Calculated properties

Compound	Symmetry	Case	Method	Remark	Result
ordered HgBr0.5I0.5	I4mm	under biaxial strain of +3% in the (110) plane, other dimensions fixed	GGA-PBEsol	without LO-TO splitting	top zone-centre optical mode 184 cm-1
Li2NbO6Sb	R3	-	GGA-PBEsol	-	E_form -2.22 eV atom⁻¹
ZnMnSeTe	R-3m	no spin	r²SCAN	-	density of states within about 0.4 eV of the Fermi energy 1.134 states/eV per atom
CGe2Nb2Sn	I-4m2	-	GGA-PBE	-	calculated band gap 0.00 eV